When Al₂MoReSi₂ (space group P4mm) is calculated with r²SCAN, the heat of formation is -0.4 eV/atom.
When HfMoNb₄Ti₂ (space group R3̄m) is calculated with GGA-PBEsol, the net magnetization is 0.0 Bohr magnetons per atom.
When CsTl3Br4 (space group Pm-3m) is calculated with r²SCAN+rVV10, the heat of formation is -1.2 eV/atom.
We ran HSE on cubic thulium(III) oxide (remark: 4f moments left out) and found that its net magnetization is 0.0 Bohr magnetons per atom.